DFT results

## NaLi2AgIn2Ga2S8 (C2)
PBEsol results
energy of mixing ΔE_mix (reference states: NaLiInGaS4 and LiAgInGaS4, both in space group I-4): 3.690 meV/atom